Computed values

a free-standing (011) film of 8 cation layers cut from monoclinic (P21/c) HfO2 (with 2 × (O replaced by 2 F) on each face per 37 Å² cell) was studied in r2SCAN+rVV10 (remark: not checked against measurements), where its effective co-ordination number of cation layer 1, counting inwards from each face and averaging the two equals 5.7, its effective co-ordination number of cation layer 2, counting inwards from each face and averaging the two equals 6.7, its effective co-ordination number of cation layer 3, counting inwards from each face and averaging the two equals 6.6 and its effective co-ordination number of cation layer 4, counting inwards from each face and averaging the two equals 6.7.
a free-standing (011) film of 7 cation layers cut from antipolar orthorhombic (Pbca) Hf0.5Zr0.5O2 (indexed on a 10.0 × 5.2 × 5.1 Å cell, Hf and Zr in alternate planes, bare) was studied in r2SCAN+rVV10 (remark: not checked against measurements), where its ECoN in cation layer 1 (numbered from the side with the higher vacuum level) equals 4.7, its ECoN in cation layer 2 (numbered from the side with the higher vacuum level) equals 6.2, its ECoN in cation layer 3 (numbered from the side with the higher vacuum level) equals 6.8, its ECoN in cation layer 4 (numbered from the side with the higher vacuum level) equals 6.8, its ECoN in cation layer 5 (numbered from the side with the higher vacuum level) equals 6.8 and its ECoN in cation layer 6 (numbered from the side with the higher vacuum level) equals 6.2.
a vacuum-separated ZrO2 (-101) slab containing 16 cation layers and constructed from the monoclinic structure (space group P21/c) (unpassivated) was studied in r2SCAN+rVV10 (remark: not checked against measurements), where its effective co-ordination number of cation layer 1, counting inwards from each face and averaging the two equals 4.8, its effective co-ordination number of cation layer 2, counting inwards from each face and averaging the two equals 6.8, its effective co-ordination number of cation layer 3, counting inwards from each face and averaging the two equals 6.9, its effective co-ordination number of cation layer 4, counting inwards from each face and averaging the two equals 6.8, its effective co-ordination number of cation layer 5, counting inwards from each face and averaging the two equals 6.8 and its effective co-ordination number of cation layer 6, counting inwards from each face and averaging the two equals 6.7.
a free-standing rock-salt (Fm-3m) AlN(100) slab with 4 cation layers (unpassivated) was studied in r2SCAN+rVV10 (remark: not checked against measurements), where its effective co-ordination number of cation layer 1, counting inwards from each face and averaging the two equals 5.0 and its effective co-ordination number of cation layer 2, counting inwards from each face and averaging the two equals 6.0.
Within r2SCAN+rVV10, an isolated ZnO(10-10) slab of 6 cation planes built from the P6_3mc wurtzite phase (2 adsorbed NH3 per face in a 2×1 cell (34 Å²)) (remark: not checked against measurements) is found to have an effective co-ordination number of cation layer 1, counting inwards from each face and averaging the two of 3.9, an effective co-ordination number of cation layer 2, counting inwards from each face and averaging the two of 4.0 and an effective co-ordination number of cation layer 3, counting inwards from each face and averaging the two of 4.0.
the 6-cation-layer brookite TiO2(001) slab in vacuum (Miller indices referred to a 9.2 × 5.4 × 5.1 Å cell, 2 HCl adsorbed per 50 Å² surface cell on each side) was studied in r2SCAN+rVV10 (remark: not checked against measurements), where its effective co-ordination number of cation layer 1, counting inwards from each face and averaging the two equals 5.1, its effective co-ordination number of cation layer 2, counting inwards from each face and averaging the two equals 5.7 and its effective co-ordination number of cation layer 3, counting inwards from each face and averaging the two equals 5.7.
a free-standing fluorite (Fm-3m) CeO2(110) slab with 12 cation layers (unpassivated) was studied in r2SCAN+rVV10 (remark: not checked against measurements), where its effective co-ordination number of cation layer 1, counting inwards from each face and averaging the two equals 5.9, its effective co-ordination number of cation layer 2, counting inwards from each face and averaging the two equals 7.9, its effective co-ordination number of cation layer 3, counting inwards from each face and averaging the two equals 8.0, its effective co-ordination number of cation layer 4, counting inwards from each face and averaging the two equals 8.0, its effective co-ordination number of cation layer 5, counting inwards from each face and averaging the two equals 8.0 and its effective co-ordination number of cation layer 6, counting inwards from each face and averaging the two equals 8.0.